DFT results

r2SCAN meta-GGA run on BiRbSe2 (space group R-3m) finished: ε_inf = 8.05